Relaxed structures from a DFT study of one HCl molecule in amorphous SiO2 of ordinary density, built by bond switching

They can include metastable forms, forms that only their symmetry keeps from distorting, and reference structures, such as a clean host or a free molecule. Many lattices were held, and may come from another functional. Learned potentials proposed many of the starting structures, and made any amorphous part.

A cell of the film with one added HCl (1 Cl, 1 H, 72 O and 36 Si atoms), relaxed in r2SCAN+rVV10:
110
Lattice="11.7756 0.2864 0.1297 0.2856 11.2206 -0.2458 0.1298 -0.2514 12.2346" pbc="T T T"
O 3.23 4.209 0
Si 11.58 8.223 0.123
O 9.632 4.527 0.338
O 10.294 9.181 0.312
O 1.121 2.715 0.433
O 6.589 5.26 0.626
O 0.368 0.257 0.688
O 5.496 10.927 0.796
Si 8.88 9.691 0.936
O 3.545 1.751 0.952
Si 2.604 3.068 0.966
O 8.631 2.307 1.246
O 0.869 7.981 1.208
O 9.13 11.066 1.724
Si 4.653 0.988 1.862
O 8.307 8.646 2.023
O 5.88 1.984 2.197
Si 6.334 5.254 2.217
O 2.729 6.316 2.178
Si 0.086 0.3 2.304
Si 9.086 1.354 2.448
O 2.53 3.674 2.466
O 4.822 4.88 2.549
Si 1.396 7.155 2.483
O 11.591 10.389 2.739
O 10.654 1.629 2.757
O 0.243 6.064 2.845
O 6.695 6.723 2.763
O 7.195 4.129 2.992
Si 3.291 5.017 2.966
O 9.312 6.408 3.019
O 1.401 0.727 3.127
Si 8.073 7.477 3.1
O 3.995 0.531 3.266
Si 6.756 2.629 3.397
O 8.117 1.778 3.668
O 1.73 8.133 3.718
Si 10.692 6.713 3.807
O 10.668 8.319 4.027
Si 2.643 0.518 4.147
Si 10.95 9.891 4.146
O 9.565 10.621 4.522
O 3.136 5.164 4.555
O 7.949 8.022 4.606
O 2.87 10.304 4.65
O 5.887 2.576 4.764
Si 1.781 9.167 4.962
O 0.312 9.854 5.14
O 10.798 5.979 5.225
O 2.62 1.664 5.289
O 6.871 0.279 5.732
Si 8.634 10.896 5.825
Si 6.157 1.699 6.103
Si 3.181 5.195 6.161
Si 7.983 8.008 6.219
O 2.13 8.383 6.317
O 8.37 9.521 6.643
Si 3.244 2.102 6.722
O 1.779 5.764 6.724
O 4.274 6.274 6.671
O 6.563 7.477 6.739
O 4.737 1.465 6.848
O 3.4 3.715 6.761
Si 10.561 6.429 6.761
O 9.179 0.772 6.941
O 9.064 7.004 6.868
O 7.214 2.516 7.024
Si 1.421 7.26 7.237
O 11.581 7.603 7.243
O 10.779 5.116 7.634
Si 5.556 6.577 7.602
Si 8.453 1.881 7.865
O 2.29 1.609 7.952
O 6.068 5.074 7.997
O 9.364 3.08 8.398
O 1.974 7.505 8.721
Si 10.567 4.066 8.818
O 5.271 7.455 8.94
O 11.877 3.147 8.975
O 7.83 1.046 9.109
Si 1.503 2.184 9.255
Cl 10.747 10.365 9.321
Si 5.91 4.426 9.475
O 6.014 2.828 9.693
O 2.43 3.343 9.872
H 11.629 9.662 9.95
O 4.484 4.928 10.06
O 10.251 4.947 10.14
Si 7.108 1.8 10.339
O 7.103 5.117 10.295
Si 2.146 7.373 10.31
O 1.228 1.065 10.428
Si 5.124 8.043 10.44
O 5.679 9.557 10.595
Si 3.088 4.507 10.743
O 2.137 5.816 10.764
O 3.539 8.039 10.797
O 0.837 8.123 10.939
O 8.24 2.672 11.083
O 6.428 0.71 11.295
O 6.003 7.176 11.508
Si 9.97 5.558 11.616
Si 7.097 5.993 11.635
O 10.735 1.989 11.706
O 8.639 6.504 11.739
Si 6.496 10.453 11.671
Si 0.486 1.268 11.871
O 7.904 9.72 12.019
O 11.201 6.455 12.123
Si 9.393 2.75 12.196

A cell of the film with one added HCl (1 Cl, 1 H, 72 O and 36 Si atoms), relaxed in r2SCAN+rVV10:
110
Lattice="11.7756 0.2864 0.1297 0.2856 11.2206 -0.2458 0.1298 -0.2514 12.2346" pbc="T T T"
O 3.242 4.193 0.006
Si 11.585 8.243 0.092
O 9.656 4.526 0.319
O 10.295 9.201 0.283
O 1.099 2.746 0.469
O 6.602 5.243 0.609
O 0.378 0.275 0.713
O 5.488 10.933 0.799
Si 8.889 9.7 0.926
O 3.515 1.744 0.977
Si 2.595 3.077 0.984
O 0.844 7.994 1.21
O 8.633 2.327 1.251
O 9.139 11.078 1.715
Si 4.636 0.985 1.873
O 8.327 8.655 2.021
O 5.858 1.99 2.207
Si 6.338 5.254 2.199
O 2.73 6.338 2.179
Si 0.083 0.315 2.324
Si 9.08 1.364 2.449
O 2.531 3.694 2.479
O 4.821 4.897 2.521
Si 1.385 7.165 2.472
O 6.703 6.727 2.73
O 10.645 1.637 2.774
O 0.248 6.059 2.84
O 11.596 10.399 2.755
O 7.183 4.131 2.995
Si 3.298 5.038 2.962
O 9.316 6.401 2.996
Si 8.081 7.474 3.081
O 1.39 0.747 3.155
O 3.985 0.515 3.279
Si 6.742 2.632 3.401
O 8.102 1.776 3.665
O 1.707 8.145 3.715
Si 10.692 6.701 3.793
O 10.665 8.308 4.018
Si 10.932 9.88 4.137
Si 2.637 0.522 4.165
O 9.545 10.606 4.51
O 3.17 5.179 4.552
O 7.953 8.003 4.593
O 2.84 10.31 4.671
O 5.884 2.579 4.775
Si 1.766 9.158 4.97
O 10.786 5.967 5.211
O 2.624 1.666 5.306
O 12.056 10.125 5.292
O 6.85 0.269 5.727
Si 8.608 10.88 5.81
Si 6.154 1.697 6.11
Si 3.181 5.198 6.158
Si 7.979 7.986 6.206
O 2.11 8.376 6.323
O 8.364 9.503 6.63
Si 3.248 2.109 6.738
O 1.761 5.754 6.686
O 4.256 6.283 6.691
O 6.557 7.459 6.718
O 3.406 3.721 6.761
Si 10.556 6.407 6.751
O 9.168 0.749 6.922
O 4.739 1.468 6.864
O 9.06 6.987 6.862
O 7.223 2.497 7.029
Si 1.414 7.239 7.242
O 11.572 7.581 7.242
H 11.606 10.564 7.247
O 10.776 5.086 7.612
Si 5.554 6.574 7.602
Si 8.462 1.856 7.868
O 2.299 1.617 7.968
O 6.061 5.067 7.989
O 9.38 3.051 8.396
Cl 11.783 10.64 8.521
O 2.001 7.43 8.715
Si 10.571 4.054 8.813
O 5.298 7.458 8.939
O 11.884 3.145 8.994
O 7.842 1.026 9.117
Si 1.515 2.192 9.274
Si 5.916 4.423 9.471
O 6.027 2.825 9.684
O 2.438 3.364 9.867
O 4.5 4.927 10.075
O 10.244 4.954 10.12
Si 7.114 1.796 10.337
O 7.116 5.117 10.281
Si 2.15 7.373 10.312
Si 5.132 8.043 10.439
O 1.263 1.096 10.473
O 5.685 9.558 10.598
Si 3.1 4.513 10.756
O 2.158 5.822 10.803
O 3.548 8.043 10.782
O 0.856 8.127 10.931
O 8.248 2.667 11.079
O 6.425 0.717 11.299
O 6.01 7.172 11.506
Si 9.978 5.564 11.601
Si 7.103 5.988 11.625
O 10.734 1.964 11.708
O 8.643 6.502 11.734
Si 6.49 10.459 11.675
Si 0.495 1.287 11.899
O 7.902 9.732 12.021
O 11.2 6.471 12.106
Si 9.401 2.751 12.192

A cell of the film with one added HCl (1 Cl, 1 H, 72 O and 36 Si atoms), relaxed in r2SCAN+rVV10:
110
Lattice="11.7756 0.2864 0.1297 0.2856 11.2206 -0.2458 0.1298 -0.2514 12.2346" pbc="T T T"
O 3.236 4.208 0.013
Si 11.59 8.267 0.091
O 9.692 4.531 0.311
O 10.315 9.226 0.345
O 1.126 2.709 0.429
O 6.566 5.207 0.592
O 0.376 0.253 0.697
O 5.496 10.923 0.81
Si 8.893 9.717 0.95
O 3.551 1.756 0.981
Si 2.604 3.069 0.976
O 0.881 8.011 1.186
O 8.654 2.349 1.271
O 9.116 11.099 1.737
Si 4.659 0.983 1.882
O 8.322 8.664 2.026
O 5.891 1.972 2.225
Si 6.321 5.242 2.186
O 2.725 6.327 2.173
Si 0.09 0.294 2.312
Si 9.096 1.381 2.466
O 2.511 3.686 2.472
O 4.81 4.88 2.537
Si 1.389 7.171 2.453
O 6.692 6.726 2.681
O 11.585 10.387 2.745
O 10.669 1.633 2.771
O 0.223 6.086 2.787
O 7.18 4.14 2.995
Si 3.283 5.027 2.961
O 9.297 6.405 3.024
O 1.408 0.713 3.135
Si 8.058 7.476 3.07
O 4.002 0.518 3.285
Si 6.761 2.639 3.416
O 8.134 1.808 3.691
O 1.706 8.13 3.713
Si 10.692 6.715 3.781
O 10.643 8.316 4.041
Si 10.937 9.889 4.145
Si 2.646 0.503 4.159
O 9.558 10.631 4.517
O 3.143 5.177 4.551
O 7.884 8.018 4.57
O 2.861 10.289 4.66
O 5.9 2.59 4.789
Si 1.764 9.156 4.959
O 10.859 5.962 5.188
O 2.62 1.648 5.301
O 12.072 10.133 5.277
O 6.866 0.278 5.737
Si 8.624 10.884 5.821
Si 6.162 1.701 6.121
Si 3.171 5.194 6.157
Si 7.961 7.983 6.178
O 2.1 8.368 6.316
O 8.366 9.491 6.607
Si 3.244 2.101 6.728
O 1.751 5.747 6.701
O 4.247 6.277 6.693
Si 10.561 6.389 6.715
O 6.558 7.446 6.727
O 3.392 3.714 6.753
O 9.066 6.97 6.771
O 4.739 1.471 6.862
O 9.175 0.731 6.969
O 7.227 2.493 7.053
Si 1.412 7.237 7.238
O 11.557 7.579 7.256
O 10.755 5.078 7.592
Si 5.549 6.565 7.605
Si 8.462 1.85 7.895
O 2.288 1.615 7.959
O 6.049 5.054 7.987
O 9.383 3.045 8.421
H 10.376 8.627 8.528
O 1.977 7.467 8.713
Si 10.564 4.068 8.816
O 5.295 7.45 8.941
O 11.891 3.176 8.991
O 7.843 1.029 9.149
Si 1.51 2.196 9.267
Si 5.916 4.421 9.474
Cl 9.595 8.811 9.537
O 6.026 2.825 9.703
O 2.448 3.339 9.889
O 4.498 4.925 10.075
O 10.239 4.982 10.112
O 7.118 5.128 10.27
Si 2.147 7.38 10.31
O 1.216 1.062 10.422
Si 7.113 1.801 10.363
Si 5.137 8.038 10.442
O 5.695 9.551 10.607
Si 3.098 4.513 10.758
O 2.151 5.82 10.774
O 3.55 8.041 10.778
O 0.861 8.146 10.927
O 8.243 2.679 11.104
O 6.422 0.72 11.321
O 6.003 7.163 11.514
Si 9.98 5.582 11.601
Si 7.093 5.975 11.631
O 10.73 1.955 11.707
Si 6.498 10.455 11.685
O 8.627 6.485 11.779
Si 0.491 1.259 11.876
O 7.915 9.737 12.031
O 11.196 6.499 12.1
Si 9.412 2.76 12.202

A cell of the film with one added HCl (1 Cl, 1 H, 72 O and 36 Si atoms), relaxed in r2SCAN+rVV10:
110
Lattice="11.7756 0.2864 0.1297 0.2856 11.2206 -0.2458 0.1298 -0.2514 12.2346" pbc="T T T"
O 3.246 4.21 0.013
Si 11.583 8.229 0.116
O 10.296 9.197 0.285
O 1.129 2.71 0.408
O 9.646 4.502 0.37
O 6.556 5.234 0.592
O 0.396 0.246 0.678
O 5.508 10.925 0.789
Si 8.882 9.685 0.92
O 3.55 1.748 0.956
Si 2.606 3.063 0.962
O 8.602 2.271 1.221
O 0.848 7.996 1.227
O 9.111 11.045 1.741
Si 4.658 0.979 1.859
O 8.32 8.62 1.992
O 5.876 1.979 2.216
Si 6.322 5.24 2.188
O 2.715 6.318 2.177
Si 0.094 0.294 2.292
Si 9.08 1.341 2.433
O 2.515 3.673 2.461
O 4.812 4.877 2.545
Si 1.387 7.163 2.489
O 10.654 1.624 2.689
O 6.695 6.711 2.72
O 11.583 10.393 2.746
O 0.235 6.071 2.868
O 7.197 4.128 2.963
Si 3.28 5.015 2.958
O 1.405 0.719 3.127
O 9.306 6.406 3.057
Si 8.061 7.472 3.082
O 3.999 0.496 3.25
Si 6.767 2.633 3.399
O 8.13 1.785 3.661
O 1.72 8.133 3.733
Si 10.689 6.728 3.828
Si 2.655 0.509 4.141
O 10.659 8.327 4.071
Si 10.945 9.906 4.156
O 3.126 5.163 4.546
O 9.559 10.631 4.532
O 7.904 8.045 4.574
O 2.871 10.301 4.654
O 5.919 2.611 4.78
Si 1.775 9.175 4.969
O 0.311 9.875 5.146
O 2.691 1.655 5.275
H 11.259 4.032 5.311
O 10.813 5.972 5.251
Cl 11.312 2.778 5.616
O 6.877 0.313 5.744
Si 8.626 10.902 5.835
Si 6.186 1.742 6.125
Si 3.146 5.203 6.152
Si 7.941 8.017 6.187
O 2.116 8.402 6.332
O 8.33 9.521 6.633
Si 3.257 2.113 6.722
O 1.73 5.78 6.677
O 4.23 6.282 6.681
O 6.531 7.464 6.704
O 3.359 3.73 6.764
Si 10.541 6.465 6.783
O 9.04 7.024 6.824
O 4.77 1.53 6.883
O 9.193 0.733 6.981
O 7.27 2.534 7.036
Si 1.406 7.269 7.238
O 11.561 7.641 7.255
Si 5.53 6.577 7.59
O 10.735 5.171 7.684
O 2.292 1.601 7.937
Si 8.493 1.875 7.886
O 6.044 5.072 7.978
O 9.416 3.053 8.443
O 1.985 7.463 8.714
Si 10.587 4.083 8.846
O 5.279 7.461 8.928
O 11.936 3.225 8.999
O 7.847 1.047 9.126
Si 1.532 2.189 9.251
Si 5.918 4.433 9.463
O 6.021 2.837 9.686
O 2.514 3.29 9.885
O 4.508 4.941 10.079
O 10.258 4.94 10.18
Si 7.109 1.81 10.34
O 7.123 5.134 10.262
Si 2.141 7.346 10.308
O 1.205 1.057 10.402
Si 5.123 8.036 10.434
O 5.671 9.555 10.592
Si 3.114 4.493 10.749
O 2.137 5.78 10.748
O 3.54 8.007 10.792
O 0.845 8.087 10.94
O 8.238 2.691 11.083
O 6.424 0.716 11.288
O 6.017 7.177 11.496
Si 7.096 5.982 11.622
O 10.728 1.958 11.704
Si 9.976 5.544 11.656
Si 6.496 10.454 11.659
O 8.637 6.478 11.772
Si 0.491 1.257 11.861
O 7.911 9.726 11.998
Si 9.392 2.736 12.197
O 11.192 6.453 12.173

A cell of the film with one added HCl (1 Cl, 1 H, 72 O and 36 Si atoms), relaxed in r2SCAN+rVV10:
110
Lattice="11.7756 0.2864 0.1297 0.2856 11.2206 -0.2458 0.1298 -0.2514 12.2346" pbc="T T T"
O 3.234 4.229 0.09
Si 11.578 8.269 0.153
O 10.297 9.238 0.346
O 9.657 4.545 0.377
O 1.119 2.732 0.49
O 6.584 5.211 0.639
O 0.365 0.279 0.763
O 5.496 10.941 0.876
O 3.536 1.764 1.044
Si 2.597 3.084 1.043
Si 8.889 9.732 0.991
O 8.627 2.356 1.323
O 0.839 8.017 1.27
O 9.127 11.107 1.789
Si 4.646 0.995 1.946
O 8.323 8.679 2.072
Si 6.319 5.261 2.229
O 2.697 6.336 2.224
O 5.867 1.995 2.295
Si 0.076 0.325 2.376
Si 9.081 1.394 2.519
O 2.513 3.696 2.543
Si 1.356 7.162 2.526
O 4.803 4.905 2.565
O 6.678 6.75 2.723
O 10.651 1.662 2.828
O 11.569 10.418 2.809
O 0.202 6.069 2.873
O 7.176 4.162 3.043
Si 3.283 5.047 3.011
O 9.275 6.408 3.055
Si 8.048 7.491 3.116
O 1.391 0.746 3.203
O 3.985 0.513 3.342
Si 6.752 2.665 3.473
O 8.117 1.818 3.742
Si 10.655 6.723 3.838
O 1.673 8.109 3.796
O 10.618 8.332 4.048
Si 2.633 0.513 4.22
Si 10.894 9.902 4.191
O 3.17 5.218 4.601
O 7.89 8.015 4.627
O 9.509 10.627 4.576
O 2.815 10.29 4.705
O 5.904 2.643 4.851
Si 1.712 9.168 5.008
O 10.769 6.005 5.264
O 12.022 10.134 5.333
O 2.636 1.646 5.368
O 6.841 0.327 5.808
Si 8.585 10.897 5.888
Si 6.168 1.765 6.191
Si 3.135 5.231 6.206
Si 7.916 7.997 6.24
O 2.059 8.414 6.395
O 1.699 5.789 6.696
O 6.503 7.44 6.747
O 8.293 9.511 6.675
Si 3.233 2.137 6.795
O 3.326 3.754 6.804
O 4.187 6.312 6.797
Si 10.504 6.433 6.8
O 9.008 7.006 6.893
O 9.165 0.725 7.031
O 4.754 1.59 6.95
O 7.261 2.537 7.108
Si 1.352 7.25 7.294
O 11.514 7.609 7.318
H 3.358 9.338 7.332
O 10.713 5.109 7.659
Si 5.528 6.561 7.664
Cl 4.21 10.096 7.943
O 2.262 1.653 8.009
Si 8.472 1.858 7.955
O 6.017 5.039 8.021
O 9.413 3.028 8.498
O 1.956 7.454 8.759
Si 10.561 4.09 8.88
O 5.35 7.401 9.036
O 11.909 3.238 9.064
O 7.828 1.038 9.199
Si 1.508 2.216 9.332
Si 5.902 4.43 9.52
O 6.012 2.836 9.754
O 2.473 3.326 9.971
O 4.495 4.936 10.144
O 10.224 4.997 10.178
O 7.105 5.146 10.309
Si 7.095 1.811 10.413
Si 2.137 7.375 10.357
O 1.192 1.08 10.48
Si 5.133 8.038 10.505
O 5.692 9.547 10.686
Si 3.101 4.518 10.828
O 2.138 5.816 10.827
O 3.541 8.034 10.815
O 0.851 8.136 10.986
O 8.227 2.687 11.155
O 6.4 0.731 11.369
O 5.984 7.168 11.597
Si 9.961 5.59 11.666
Si 7.082 5.987 11.676
Si 6.488 10.469 11.746
O 10.717 1.979 11.773
O 8.617 6.511 11.804
Si 0.479 1.284 11.938
O 7.915 9.766 12.077
O 11.179 6.502 12.171
Si 9.388 2.772 12.259

A cell of the film with one added HCl (1 Cl, 1 H, 72 O and 36 Si atoms), relaxed in r2SCAN+rVV10:
110
Lattice="11.7756 0.2864 0.1297 0.2856 11.2206 -0.2458 0.1298 -0.2514 12.2346" pbc="T T T"
O 3.231 4.208 0.077
Si 11.562 8.257 0.14
O 10.275 9.22 0.332
O 9.633 4.533 0.371
O 1.103 2.729 0.482
O 6.563 5.222 0.644
O 0.352 0.273 0.751
O 5.473 10.924 0.855
O 3.516 1.746 1.027
Si 2.584 3.071 1.033
Si 8.869 9.714 0.978
O 8.611 2.328 1.304
O 0.825 8.005 1.252
O 9.106 11.086 1.781
Si 4.627 0.979 1.93
O 8.297 8.659 2.053
Si 6.302 5.254 2.236
O 2.683 6.32 2.206
O 5.851 1.979 2.271
Si 0.064 0.313 2.366
Si 9.065 1.373 2.506
O 2.503 3.681 2.533
Si 1.346 7.156 2.511
O 4.789 4.895 2.574
O 6.664 6.736 2.746
O 10.634 1.647 2.814
O 11.554 10.405 2.794
O 0.19 6.063 2.86
O 7.161 4.142 3.032
Si 3.262 5.037 3.005
O 9.266 6.406 3.061
Si 8.036 7.485 3.118
O 1.377 0.735 3.194
O 3.972 0.504 3.328
Si 6.733 2.645 3.454
O 8.098 1.799 3.726
Si 10.651 6.717 3.836
O 1.668 8.112 3.767
O 10.614 8.324 4.051
Si 2.62 0.494 4.209
Si 10.9 9.894 4.188
O 3.132 5.211 4.593
O 7.883 8.03 4.622
O 9.513 10.62 4.574
O 2.817 10.272 4.687
O 5.88 2.613 4.832
Si 1.719 9.147 5.007
O 10.773 5.994 5.259
O 12.031 10.132 5.32
O 2.624 1.629 5.359
O 6.837 0.306 5.798
Si 8.586 10.885 5.881
Si 6.155 1.742 6.171
Si 3.127 5.214 6.2
Si 7.913 7.993 6.234
O 2.044 8.364 6.367
O 1.697 5.749 6.724
O 6.5 7.44 6.743
O 8.292 9.505 6.68
Si 3.228 2.12 6.78
O 3.351 3.733 6.781
O 4.189 6.292 6.773
Si 10.501 6.418 6.795
O 4.744 1.544 6.941
O 9.004 6.996 6.876
O 9.154 0.721 7.027
O 7.241 2.526 7.086
Si 1.355 7.23 7.291
O 11.511 7.58 7.331
O 10.683 5.083 7.645
Si 5.516 6.559 7.651
Cl 4.029 9.993 7.829
Si 8.447 1.85 7.943
O 2.267 1.652 8.01
O 6.013 5.04 8.02
H 4.925 10.692 8.421
O 9.38 3.016 8.503
O 1.951 7.428 8.76
Si 10.54 4.072 8.871
O 11.884 3.21 9.042
O 5.336 7.4 9.024
O 7.787 1.028 9.18
Si 1.492 2.214 9.321
Si 5.883 4.43 9.516
O 5.989 2.833 9.748
O 2.437 3.341 9.96
O 4.473 4.935 10.132
O 10.212 4.978 10.172
O 7.084 5.136 10.316
Si 7.074 1.807 10.403
Si 2.123 7.37 10.355
O 1.187 1.078 10.473
Si 5.117 8.03 10.494
O 5.674 9.55 10.649
Si 3.082 4.517 10.825
O 3.529 8.033 10.814
O 2.128 5.82 10.852
O 0.833 8.133 10.975
O 8.213 2.672 11.143
O 6.372 0.721 11.349
O 5.979 7.176 11.589
Si 9.948 5.576 11.657
Si 7.069 5.986 11.676
Si 6.47 10.458 11.73
O 10.706 1.974 11.758
O 8.606 6.502 11.796
Si 0.467 1.278 11.928
O 7.895 9.755 12.061
Si 9.374 2.759 12.248
O 11.167 6.488 12.157

A cell of the film with one added HCl (1 Cl, 1 H, 72 O and 36 Si atoms), relaxed in r2SCAN+rVV10:
110
Lattice="11.4902 0.0023 0.0494 0.0017 11.7105 0.0344 0.0495 0.0341 11.5699" pbc="T T T"
O 4.95 4.191 0.234
O 2.56 5.825 0.197
O 0.709 7.637 0.259
Si 6.014 7.644 0.261
Si 1.272 2.029 0.372
Si 4.319 2.695 0.381
O 2.736 2.687 0.648
O 1.331 0.48 0.853
Si 8.147 4.224 1.114
O 0.194 2.95 1.18
Si 1.539 6.584 1.206
O 5.076 6.694 1.168
O 7.046 8.435 1.176
Si 6.791 1.537 1.428
O 7.921 2.683 1.5
Si 5.338 5.146 1.499
O 5.232 2.027 1.577
O 9.628 4.667 1.56
O 6.932 5.034 1.84
O 0.602 5.47 1.925
O 9.268 9.243 2.045
Si 11.088 4.205 2.09
O 2.388 7.434 2.315
Si 1.246 11.498 2.335
Si 7.804 8.743 2.538
O 2.162 10.156 2.504
O 11.187 11.042 2.594
O 7.121 0.584 2.662
O 4.366 4.673 2.673
O 0.169 8.462 2.835
Si 10.535 9.601 2.957
Si 1.748 8.691 3.114
O 1.701 0.954 3.312
O 7.072 9.862 3.43
O 7.843 7.451 3.508
O 10.871 3.775 3.652
Si 7.142 11.362 4.001
O 3.415 2.776 4.236
Si 4.189 4.188 4.188
O 10.042 9.625 4.486
Si 2.446 1.551 4.605
O 8.348 3.742 4.586
O 1.984 8.707 4.706
O 5.671 4.035 4.811
O 3.284 5.331 4.869
O 5.829 11.591 4.904
O 8.486 11.638 4.882
Si 9.922 3.606 4.958
O 9.829 6.885 5.022
Si 8.225 7.176 5.049
O 3.275 0.351 5.273
Si 7.108 4.327 5.473
Si 9.799 10.864 5.475
O 1.308 2.06 5.635
O 7.367 5.919 5.603
O 11.188 11.678 5.615
O 10.146 2.222 5.731
O 0.879 6.241 5.676
O 4.176 9.601 5.677
Si 4.533 11.188 5.765
O 10.337 4.657 6.139
Si 2.407 5.877 6.099
Si 10.809 6.209 6.112
O 7.883 8.399 6.053
Si 2.825 8.793 6.089
Si 11.433 1.415 6.262
O 3.097 7.269 6.59
O 7.124 3.607 6.923
O 9.555 10.253 6.94
O 2.388 4.703 7.199
Si 8.288 9.333 7.315
O 2.03 9.559 7.288
O 4.778 11.472 7.34
O 10.523 6.892 7.545
O 7.123 10.388 7.609
O 4.622 3.356 7.706
O 11.492 1.368 7.876
H 10.405 4.135 7.972
Si 6.162 3.381 8.204
Si 3.117 3.67 8.211
O 2.408 2.236 8.299
Si 5.693 10.55 8.3
O 5.127 9.037 8.493
O 8.655 8.459 8.609
Si 9.505 7.096 8.793
Si 1.219 1.334 8.913
O 8.453 5.887 8.866
Si 1.752 9.901 8.862
O 6.632 2.017 8.962
O 1.631 11.486 9.06
Cl 10.839 4.044 9.187
O 6.247 4.636 9.213
O 1.42 6.596 9.548
O 0.474 9.088 9.461
O 3.06 4.429 9.644
O 3.991 6.908 9.682
O 5.771 11.317 9.707
Si 4.287 8.499 9.766
O 2.951 9.383 9.819
Si 7.388 5.449 9.996
Si 6.031 1.111 10.173
Si 2.781 5.931 10.153
O 10.353 7.181 10.158
Si 0.395 7.661 10.246
O 0.907 1.933 10.384
O 4.646 1.856 10.609
O 6.828 6.775 10.725
O 8.074 4.483 11.09
O 5.129 8.77 11.112
O 6.964 0.958 11.493

A cell of the film with one added HCl (1 Cl, 1 H, 72 O and 36 Si atoms), relaxed in r2SCAN+rVV10:
110
Lattice="11.4902 0.0023 0.0494 0.0017 11.7105 0.0344 0.0495 0.0341 11.5699" pbc="T T T"
O 4.953 4.212 0.195
O 2.605 5.86 0.197
Si 6.111 7.594 0.206
O 0.759 7.671 0.249
Si 1.298 2.069 0.353
Si 4.379 2.694 0.373
H 4.848 10.017 0.44
O 2.793 2.651 0.643
O 1.28 0.515 0.829
Si 8.201 4.205 1.125
O 5.135 6.686 1.105
O 7.086 8.427 1.144
O 0.247 3.015 1.158
Si 1.582 6.623 1.207
Cl 4.654 10.952 1.331
Si 6.881 1.542 1.427
O 8.037 2.666 1.538
O 9.667 4.72 1.546
Si 5.367 5.138 1.469
O 5.35 2.121 1.574
O 6.958 5.006 1.813
O 0.64 5.518 1.925
O 9.29 9.244 2.027
Si 11.127 4.251 2.078
O 2.419 7.483 2.317
Si 1.211 11.536 2.318
Si 7.834 8.734 2.52
O 2.095 10.188 2.529
O 11.155 11.074 2.585
O 7.219 0.591 2.665
O 4.384 4.709 2.651
O 0.167 8.463 2.825
Si 10.544 9.616 2.95
Si 1.738 8.716 3.126
O 1.687 0.988 3.293
O 7.119 9.85 3.423
O 7.887 7.431 3.477
O 10.908 3.795 3.626
Si 7.19 11.352 3.992
O 3.412 2.801 4.203
Si 4.215 4.198 4.161
O 8.381 3.751 4.541
O 10.078 9.632 4.486
Si 2.455 1.567 4.583
O 1.974 8.728 4.718
O 5.7 4.014 4.765
Si 9.953 3.609 4.928
O 3.341 5.346 4.874
O 5.854 11.595 4.86
O 8.504 11.604 4.931
Si 8.242 7.162 5.029
O 9.847 6.891 5.061
O 3.306 0.373 5.236
Si 7.136 4.312 5.431
Si 9.828 10.838 5.513
O 1.33 2.055 5.637
O 10.163 2.195 5.649
O 7.377 5.906 5.577
O 0.912 6.225 5.643
O 4.188 9.619 5.651
Si 4.561 11.203 5.727
O 11.206 11.661 5.713
O 7.856 8.396 6.005
O 10.38 4.629 6.113
Si 2.438 5.887 6.087
Si 10.846 6.169 6.109
Si 2.841 8.816 6.083
Si 11.44 1.444 6.267
O 3.107 7.29 6.585
O 7.15 3.578 6.874
O 9.595 10.159 6.954
O 2.424 4.72 7.2
Si 8.298 9.27 7.296
O 2.08 9.596 7.299
O 4.839 11.492 7.301
O 10.621 6.838 7.563
O 7.18 10.365 7.628
O 4.662 3.368 7.692
O 11.491 1.506 7.889
Si 6.21 3.364 8.168
Si 3.162 3.681 8.201
O 2.453 2.245 8.291
Si 5.735 10.566 8.273
O 5.139 9.055 8.43
O 8.629 8.323 8.551
Si 9.569 7.028 8.778
Si 1.231 1.388 8.905
O 6.673 1.998 8.926
O 8.625 5.736 8.9
Si 1.79 9.941 8.867
O 1.606 11.526 9.056
O 6.322 4.621 9.175
O 0.534 9.097 9.46
O 3.091 4.431 9.64
O 1.427 6.569 9.555
O 3.996 6.919 9.64
Si 4.314 8.5 9.698
O 5.813 11.317 9.695
O 3.013 9.436 9.82
Si 7.485 5.372 9.982
Si 6.093 1.113 10.166
Si 2.805 5.931 10.151
O 10.392 7.196 10.153
Si 0.433 7.672 10.243
O 0.914 2.039 10.356
O 4.713 1.862 10.602
O 6.944 6.729 10.688
O 5.232 8.725 11.02
O 8.112 4.391 11.092
O 7.057 1.007 11.468
